Simulation summary

Q: What does MEAM (force field) give for Ni3Pd (No. 12)?
A: The average volume per atom is 12 Å^3/atom.

Task: estimate the MACE-MPA-0+D3(BJ) (machine-learned potential) result for Ga2SSe (No. 10).
Answer: average volume per atom 24 Å^3/atom

Q: What does DFT-PBEsol give for AuBaMg2Pt (No. 107)?
A: The average volume per atom is 23 Å^3/atom.

Task: estimate the MACE-MPA-0 (machine-learned potential) result for Au4La5Ni4Y (No. 2).
Answer: average volume per atom 24 Å^3/atom